First-principles data

Crystal & Space group & Theory & Result \\
\hline
InSiO₃ & P3̄1m & r2SCAN meta-GGA & density ρ 4.69 g/cm^3; energy relative to competing phases 303 meV/atom; cohesive energy 5.26 eV per atom \\
CaLaMgTaO₆ & Pc & Boltzmann equation in r²SCAN & fractional contribution of intermode tunnelling to κ_ph at T = 300 K from the phonon Boltzmann equation in r2SCAN 14.33 %; κ_L,max/κ_L,min (r2SCAN, 300 K) 1.23; lattice thermal conductivity along the least conductive direction at 300 K (r2SCAN) 3.00 W/(m K); mean relative phonon linewidth at 300 K (r2SCAN) 2.6 %; BTE-calculated mean phonon thermal conductivity κ_ph at 300 K using the r²SCAN functional 3.36 W/(m K) \\
As₁₆S₁₇ & P1 & r²SCAN+rVV10 & theoretical band gap 2.0 eV \\
MgGeTeO6 & P-31c & HSE06 hybrid DFT & net spin moment 0.0 μB per atom \\